First-principles data

With r2SCAN, we obtain for Cd5 Hg1 O6 in C2/m, #12 (remark: 94% if the elements aren't told apart) a proportion of the equilibrium particle surface occupied by the dominant facet type of 64 %. Calculations on Mn1 Ru6 Si5 in P-3m1, #164 with r2SCAN (remark: 96% if the elements aren't told apart) yield a proportion of the equilibrium particle surface occupied by the dominant facet type of 49 %. With r²SCAN+rVV10, we obtain for Sc3SeS2 in Immm (remark: 100% if the elements aren't told apart) a proportion of the equilibrium particle surface occupied by the dominant facet type of 65 %. Calculations on Co2 Fe2 Ge1 in R-3m, #166 with r2SCAN (remark: 60% if the elements aren't told apart) yield a proportion of the equilibrium particle surface occupied by the dominant facet type of 34 %. Calculations on In1 S3 Si1 in P-31m, #162 with r2SCAN yield a proportion of the equilibrium particle surface occupied by the dominant facet type of 88 % and a crystal elongation from the Wulff construction of 1. Calculations on Ca2 Fe1 O6 Re1 in P21/c, #14 with r2SCAN (remark: 37% if the elements aren't told apart) yield a proportion of the equilibrium particle surface occupied by the dominant facet type of 21 %. Calculations on La4P3S in Cmmm with r²SCAN+rVV10 (remark: 100% if the elements aren't told apart) yield a proportion of the equilibrium particle surface occupied by the dominant facet type of 67 %. With r2SCAN, we obtain for As2 S1 Sc3 in Immm, #71 (remark: 100% if the elements aren't told apart) a proportion of the equilibrium particle surface occupied by the dominant facet type of 67 %.